Relaxed structures from a DFT study of an O vacancy near the interface of Al2O3/SiO2 on Si(001)

They can include metastable forms and reference structures, such as a clean host or a free molecule. Learned potentials proposed many of the starting structures, and made any amorphous part.

A periodic cell (Al84H8O237Si236), relaxed in HSE06:
565
Lattice="10.8885 10.8885 0 -10.8885 10.8885 0 -0.3053 0.1939 35.7492" pbc="T T T"
Si -3.789 7.072 0.086
Si -3.806 17.957 0.099
Si 1.059 6.554 0.277
Si 1.056 17.414 0.3
Si -1.631 9.359 0.409
Si 9.234 9.362 0.403
Si -6.564 9.937 0.411
Si -4.246 12.026 0.424
Si 6.613 12.012 0.435
Si -1.049 4.266 0.516
Si -8.886 12.65 0.5
Si -7.279 14.426 0.506
Si 3.606 14.43 0.548
Si -1.062 15.137 0.544
Si 4.321 9.933 0.561
Si 2.002 12.666 0.63
Si 5.476 8.142 1.541
Si -5.429 8.154 1.479
Si 2.692 5.41 1.594
Si -2.716 5.51 1.597
Si 0.008 8.19 1.646
Si 2.688 16.299 1.627
Si -2.731 16.391 1.605
Si -0.008 19.075 1.629
Si 0.168 2.689 1.708
Si -5.448 13.591 1.718
Si 5.444 13.594 1.739
Si -2.728 10.882 1.782
Si 8.143 10.876 1.788
Si 0.152 13.588 1.774
Si -8.036 10.986 1.892
Si 2.869 11.014 2.02
Si -6.776 6.807 2.904
Si 4.103 6.789 2.918
Si -1.29 1.365 3.018
Si -4.054 4.137 2.983
Si -1.356 6.833 3.038
Si -9.508 9.536 3.012
Si -4.117 9.476 3.034
Si -4.069 15.016 2.985
Si -1.363 17.723 3.036
Si 1.41 4.108 3.106
Si 1.379 9.533 3.057
Si 6.782 9.477 3.073
Si -1.298 12.244 3.052
Si 1.408 15.011 3.147
Si -6.685 12.29 3.242
Si 4.231 12.33 3.315
Si -2.669 2.755 4.348
Si -8.121 8.159 4.337
Si -5.426 5.482 4.351
Si -0.001 5.454 4.412
Si 2.769 8.145 4.359
Si -2.713 8.179 4.407
Si -10.855 10.893 4.402
Si 0.028 10.89 4.433
Si -2.683 13.643 4.358
Si -5.432 16.358 4.36
Si -0.011 16.358 4.429
Si -2.704 19.063 4.426
Si -5.375 10.842 4.487
Si 5.528 10.846 4.524
Si -8.108 13.669 4.485
Si 2.78 13.692 4.529
Si 1.397 6.806 5.742
Si 1.4 17.713 5.738
Si -1.343 4.089 5.776
Si -4.069 6.818 5.753
Si -6.79 9.505 5.78
Si -1.347 9.539 5.775
Si 4.101 9.501 5.795
Si -9.497 12.267 5.77
Si -4.001 12.258 5.759
Si 1.391 12.27 5.79
Si 6.91 12.266 5.77
Si -6.75 15.025 5.803
Si -1.351 14.979 5.782
Si 4.148 15.052 5.818
Si -4.072 17.7 5.758
Si -1.331 20.434 5.769
Si 0.037 2.735 7.144
Si -2.705 5.465 7.12
Si 2.75 5.476 7.146
Si -5.415 8.165 7.148
Si 0.038 8.173 7.103
Si -8.141 10.898 7.121
Si 2.748 10.896 7.131
Si -5.38 13.619 7.106
Si 5.518 13.628 7.106
Si -2.71 16.352 7.129
Si 0.045 19.071 7.107
Si 5.476 8.159 7.156
Si -2.673 10.912 7.151
Si 8.233 10.913 7.155
Si 0.031 13.629 7.151
Si 2.75 16.385 7.151
Si -1.3 1.367 8.517
Si -4.057 4.111 8.483
Si 1.4 4.107 8.514
Si -6.789 6.837 8.523
Si -1.32 6.821 8.476
Si 4.097 6.825 8.518
Si -9.489 9.531 8.477
Si -4.044 9.542 8.502
Si 1.393 9.524 8.474
Si 6.854 9.54 8.5
Si -6.756 12.266 8.458
Si -1.313 12.255 8.512
Si 4.138 12.27 8.456
Si -4.064 14.993 8.483
Si 1.399 15.006 8.511
Si -1.318 17.714 8.475
Si -2.674 2.769 9.813
Si -5.442 10.888 9.843
Si 0.049 10.862 9.845
Si 5.452 10.886 9.836
Si -8.082 13.636 9.845
Si 2.807 13.644 9.837
Si -2.68 13.655 9.816
Si -5.44 5.451 9.854
Si 0.04 5.493 9.873
Si -8.147 8.198 9.88
Si -2.66 8.181 9.862
Si 2.738 8.19 9.874
Si -10.831 10.863 9.853
Si -5.443 16.334 9.856
Si 0.039 16.386 9.876
Si -2.655 19.07 9.867
Si -9.425 12.218 11.14
Si 1.458 12.224 11.124
Si -4.072 12.299 11.116
Si 6.822 12.297 11.107
Si -1.332 4.12 11.196
Si -4.068 6.815 11.174
Si 4.096 9.528 11.242
Si -1.337 15.01 11.195
Si -4.068 17.701 11.172
Si 1.392 6.858 11.277
Si -6.791 9.531 11.254
Si -1.264 9.498 11.258
Si -6.788 15.021 11.282
Si 4.102 15.024 11.278
Si 1.395 17.75 11.279
Si -1.256 20.386 11.264
Si 0.127 2.73 12.412
Si -2.685 10.959 12.411
Si 8.209 10.961 12.409
Si 0.124 13.618 12.407
Si 5.519 13.624 12.54
Si -2.738 5.473 12.552
Si -5.418 8.133 12.577
Si 5.466 8.132 12.57
Si -8.154 10.894 12.618
Si 2.731 10.901 12.595
Si -5.371 13.629 12.553
Si -2.741 16.361 12.555
Si 2.725 5.513 12.682
Si 2.727 16.404 12.682
Si 0.081 8.167 12.754
Si 0.091 19.056 12.765
Si -1.28 1.427 13.697
Si -4.026 9.611 13.745
Si 6.861 9.612 13.733
Si -1.285 12.318 13.694
Si 1.293 4.074 13.928
Si -6.768 12.298 13.873
Si 4.118 12.296 13.861
Si 1.292 14.963 13.923
Si -4.018 4.062 13.95
Si -1.391 6.721 14.01
Si -4.024 14.962 13.967
Si -1.387 17.608 14.007
Si -6.725 6.822 14.1
Si 4.157 6.825 14.097
Si 1.452 9.622 14.148
Si -9.425 9.609 14.179
Si -2.219 3.049 15.078
Si -2.505 8.499 15.097
Si -5.479 10.808 15.106
Si 5.404 10.804 15.095
Si -2.223 13.938 15.079
Si -2.504 19.39 15.081
Si -0.55 4.849 15.201
Si -0.328 10.821 15.216
Si 10.565 10.82 15.223
Si -7.966 13.834 15.179
Si 2.923 13.834 15.17
Si -0.55 15.735 15.201
Si 5.259 15.98 15.33
Si 3.184 8.552 15.416
O -1.277 9.514 15.372
Si -5.639 15.994 15.352
O -1.278 20.405 15.366
Si -7.68 8.536 15.451
O -6.499 9.634 15.608
O 4.381 9.63 15.595
O 4.032 14.948 15.591
O -6.861 14.952 15.6
H -4.827 11.418 16.291
H 6.055 11.414 16.281
O -2.594 13.105 16.464
O 8.3 13.115 16.47
H -0.161 5.164 16.604
O -3.163 8.339 16.593
O 7.721 8.344 16.572
O -8.551 13.255 16.589
O 2.336 13.259 16.582
H -0.157 16.051 16.602
O -0.455 0.65 16.695
O -0.454 11.538 16.689
O -5.066 5.346 16.834
O -5.106 16.258 16.867
O -7.933 8.162 17.047
O 2.875 8.203 17.003
Si -1.701 12.217 17.5
Si 9.192 12.226 17.506
O -3.008 17.143 18.049
Si -2.806 18.724 18.035
O -3.003 6.244 18.07
Si -2.798 7.824 18.054
O 3.836 10.413 18.237
Si -8.301 13.267 18.175
Si 2.58 13.276 18.168
Si -4.379 5.413 18.28
O -7.046 10.401 18.253
O -2.568 11.163 18.348
Si -4.383 16.321 18.299
Si 3.236 8.917 18.407
O 8.321 11.179 18.355
O -1.061 2.433 18.515
Si -7.612 8.897 18.453
O -6.732 12.891 18.543
O 4.149 12.902 18.541
O -1.076 13.313 18.513
O -1.306 8.063 18.632
O -1.317 18.959 18.627
O 2.32 3.831 18.861
O -9.251 12.18 18.892
O 1.629 12.19 18.884
O 2.31 14.729 18.853
O -3.947 4.018 18.972
O -3.945 14.92 18.978
O 7.079 8.667 19.121
O -3.798 8.645 19.16
O -9.034 9.017 19.245
O 1.836 9.063 19.235
Si -6.554 11.49 19.322
Si 4.328 11.497 19.311
O -5.224 6.152 19.394
O 5.705 6.168 19.447
O 4.186 8.232 19.461
O -6.663 8.281 19.557
Al -3.279 10.363 19.693
Al 7.601 10.368 19.692
O -5.048 11.127 19.9
O 5.832 11.133 19.89
Al 5.722 7.767 20.037
Si -0.933 2.72 20.072
Al -5.14 7.711 20.073
Si -0.943 13.602 20.068
O 0.109 3.914 20.29
Si -1.201 8.025 20.26
O 0.095 14.8 20.277
Si 1.709 14.924 20.349
Si -1.222 18.92 20.255
Si 1.724 4.033 20.358
Si -3.813 3.803 20.57
O -1.706 9.552 20.627
O 9.162 9.556 20.625
Al -9.345 11.914 20.587
Al 1.54 11.916 20.578
Si -3.816 14.695 20.573
O 3.487 11.597 20.746
O -0.34 1.332 20.824
O -2.342 3.099 20.751
Si 1.569 8.785 20.774
O -7.391 11.598 20.756
O -0.343 12.22 20.82
O -2.35 13.981 20.753
Si 1.556 19.665 20.784
O -1.956 6.806 20.905
O 0.273 7.889 20.866
O -1.975 17.697 20.901
O 0.247 18.79 20.87
O 2.174 5.414 20.966
O -4.982 13.709 21.041
O 5.91 13.707 21.044
O 2.137 16.31 20.959
O 2.142 13.562 21.246
O 2.148 2.668 21.255
O -3.088 11.351 21.298
O 7.797 11.365 21.294
Al -4.643 12.077 21.421
Al 6.236 12.072 21.416
O -9.496 10.274 21.501
O 1.384 10.276 21.501
O -3.732 5.049 21.632
O 6.012 8.127 21.699
Al -1.398 10.981 21.653
Al 9.482 10.985 21.651
O -3.726 15.927 21.658
O -4.826 7.918 21.773
O 2.547 8.161 21.922
O 2.51 19.032 21.947
Al -2.093 5.633 22.167
Al 2.873 6.394 22.177
Al -7.336 12.814 22.245
Al 3.544 12.818 22.237
Al -2.078 16.518 22.16
Al 2.839 17.27 22.183
O 4.495 5.836 22.531
O 4.46 16.709 22.507
O 5.139 12.042 22.788
O -5.733 12.056 22.798
O -1.038 4.532 22.91
O -1.022 15.416 22.9
Al -4.642 5.979 23.034
Al -8.533 9.922 23.07
Al 2.346 9.936 23.067
Al -4.612 16.807 23.091
Al -5.317 8.626 23.25
Al 5.569 8.653 23.244
O -0.895 10.892 23.261
O 9.996 10.889 23.258
O -8.285 11.712 23.393
O 2.59 11.719 23.382
O -6.83 9.549 23.479
O -2.833 6.454 23.556
O 4.034 9.543 23.574
O -7.537 14.053 23.558
O 3.355 14.054 23.553
O -2.815 17.319 23.566
O 2.336 5.843 23.784
O 2.326 16.723 23.796
Al 4.003 4.768 23.945
Al 4.013 15.659 23.936
O -4.494 9.991 24.101
O 6.396 10.012 24.108
O -5.016 15.413 24.097
O 5.878 15.45 24.068
Al -5.97 10.992 24.161
Al 4.928 11.015 24.181
O 0.504 2.473 24.26
O -5.112 7.277 24.308
O 5.822 7.288 24.28
O 0.501 13.364 24.264
Al -0.771 3.751 24.39
Al -0.768 14.643 24.388
Al -0.702 1.166 24.494
O -0.15 7.538 24.477
Al -0.708 12.058 24.496
Al -8.683 13.078 24.532
Al 2.205 13.086 24.527
O -0.142 18.433 24.476
O -9.205 9.434 24.641
O 1.662 9.429 24.62
Al 1.04 6.293 24.847
Al -1.884 7.215 24.798
Al -1.874 18.104 24.802
O -1.922 2.371 24.919
O -1.927 13.267 24.92
Al 1.042 17.186 24.858
O -2.055 8.953 25.044
O -2.047 19.844 25.034
Al -0.138 9.274 25.239
Al -0.135 20.165 25.239
O -0.053 4.981 25.428
O -0.06 15.877 25.43
Al -3.566 9.631 25.56
Al 7.337 9.643 25.555
O 4.089 4.714 25.722
Al -7.766 9.42 25.745
Al 3.153 9.398 25.666
O -10.988 11.055 25.74
O -0.114 11.054 25.74
O 4.101 15.622 25.716
O -6.725 10.949 25.753
O 4.162 10.969 25.76
Al -4.969 15.138 25.834
Al 5.937 15.157 25.801
O 3.776 7.777 25.925
Al -5.498 7.211 26.032
Al 5.421 7.218 26.009
O -7.137 7.802 25.963
O -5.111 13.206 26.01
O 5.787 13.215 25.985
Al -3.255 13.026 26.234
Al 7.641 13.03 26.234
O -8.225 13.058 26.239
O 2.67 13.083 26.23
O -3.189 11.134 26.328
O 7.72 11.136 26.337
O -3.28 3.941 26.393
O -3.29 14.822 26.412
O 1.503 6.563 26.534
O -2.04 6.76 26.523
O 1.493 17.462 26.547
O -2.037 17.651 26.527
O -4.659 8.683 26.648
O 6.257 8.681 26.635
O -4.604 5.864 26.732
O -4.6 16.753 26.722
Al -6.567 12.598 26.849
Al 4.33 12.619 26.835
O -0.148 9.077 27.047
O -0.147 19.966 27.046
Al 0.282 5.365 27.21
Al 0.28 16.251 27.214
Al 3.322 4.705 27.267
Al -2.908 5.4 27.33
O 2.507 9.222 27.324
Al 3.33 15.598 27.263
Al -2.904 16.287 27.332
O -8.396 9.231 27.402
Al 2.644 7.458 27.544
Al -10.707 10.999 27.482
Al 0.18 11 27.477
O 1.644 4.23 27.568
O 1.649 15.125 27.566
Al 2.624 18.349 27.577
O -0.057 2.076 27.711
Al -1.292 7.945 27.728
O -0.054 12.967 27.714
Al -1.285 18.831 27.735
O -1.231 4.53 27.827
O -1.231 15.419 27.825
Al 1.663 2.424 27.889
Al 1.667 13.315 27.882
O 3.906 6.21 27.974
O -2.769 12.799 27.974
O 8.122 12.804 27.978
O -6.711 14.211 28.008
O 4.184 14.218 28.004
O 3.891 17.106 27.991
Al -2.756 10.969 28.075
Al 8.146 10.973 28.09
O -9.124 11.478 28.113
O 1.774 11.478 28.075
O -2.706 8.921 28.246
O 8.196 8.922 28.256
Al -1.413 2.878 28.442
Al 6.414 8.776 28.442
O -6.534 11.597 28.446
O 4.37 11.606 28.414
Al -1.415 13.766 28.437
O -0.318 6.637 28.485
Al -4.49 8.78 28.45
Al 3.043 10.367 28.497
O -0.313 17.523 28.492
Al -7.874 10.37 28.596
O -1.098 10.849 28.722
O 9.809 10.845 28.741
O 4.649 9.041 28.889
O -6.259 9.054 28.945
O -4.218 10.727 29.008
O 6.679 10.729 29.01
O -2.805 5.77 29.331
O -2.796 16.66 29.339
O -4.85 7.152 29.435
O 6.051 7.152 29.434
O 2.325 7.255 29.417
O 2.326 18.168 29.452
O 2.26 2.742 29.69
Al -0.981 5.321 29.661
Al -6.753 6.745 29.715
Al 4.139 6.738 29.693
Si -5.409 11.595 29.732
Si 5.474 11.598 29.714
O 2.264 13.632 29.686
Al -0.975 16.208 29.67
Al -6.851 14.165 29.779
Al 4.042 14.166 29.777
O -1.515 3.576 30.06
O -1.514 14.461 30.054
O 0.814 4.862 30.238
O 2.841 9.892 30.206
O -5.535 13.1 30.245
O 5.362 13.104 30.227
O 0.817 15.75 30.248
O 4.113 5.026 30.438
O -8.013 9.955 30.352
Si -0.929 10.765 30.37
Si 9.995 10.767 30.391
O 4.112 15.917 30.445
Si -3.773 6.479 30.465
Si 4.324 9.25 30.517
Si -3.762 17.378 30.47
Si -6.537 9.252 30.578
Al 1.237 6.723 30.739
O -1.213 9.233 30.731
O -10.279 11.069 30.74
O 0.571 11.07 30.709
Al 1.236 17.61 30.762
O -1.189 20.131 30.77
Si 1.386 3.469 30.938
O 5.152 10.566 30.947
O -1.946 11.832 30.926
O 8.971 11.833 30.934
Si 1.39 14.348 30.94
O -0.622 6.653 30.991
O -5.689 10.569 30.991
O -0.612 17.548 31.002
O -6.521 7.821 31.217
O 4.343 7.827 31.177
O -3.025 7.643 31.289
O -3.009 18.539 31.291
Al -1.442 2.527 31.484
Al 1.711 10.128 31.521
Al -1.44 13.41 31.475
Si -1.478 7.916 31.585
Si -1.464 18.807 31.612
O -4.301 5.593 31.719
Al -9.17 10.181 31.677
O 0.275 13.585 31.745
O -4.299 16.498 31.726
O 0.276 2.709 31.755
O 2.717 3.617 31.925
O 1.194 8.442 31.943
O 2.711 14.51 31.932
Si 3.389 5.097 31.99
O 2.241 6.156 32.032
Si 3.387 15.984 31.998
O 2.252 17.056 32.042
O 1.187 19.354 32.023
O -2.588 2.866 32.67
O 2.614 10.936 32.728
O -2.573 13.78 32.664
O 4.47 5.32 33.126
O -1.057 8.051 33.14
O 4.469 16.211 33.135
O -1.064 18.913 33.175
Si -4.831 5.546 33.288
Si -4.832 16.444 33.292
Si 0.516 8.367 33.46
Si 0.506 19.226 33.532
O -4.278 4.262 34.047
O 0.646 9.886 33.987
Si -8.917 10.754 34.004
Si -3.156 3.107 34.108
Si -3.14 14.008 34.104
O -4.26 15.168 34.05
Si 2.016 10.77 34.193
O 0.623 20.685 34.213
O -4.539 6.78 34.31
O -4.57 17.675 34.325
O 1.141 7.356 34.541
O 1.152 18.16 34.551
O -9.273 12.174 34.731
O -7.733 9.92 34.788
O -3.852 12.735 34.799
O 7.023 12.728 34.819
H -7.214 14.878 34.848
O 1.576 12.155 34.887
H 3.639 14.854 34.876
O -1.938 3.611 35.029
H -1.412 10.293 34.997
H 9.407 10.316 34.987
O -1.927 14.485 35.044
O 3.01 9.824 35.061
O -2.998 8.438 35.572
O 7.867 8.435 35.578
O -0.342 5.594 35.66
O -5.665 11.131 35.698
O 5.168 11.129 35.718
O -0.347 16.456 35.699
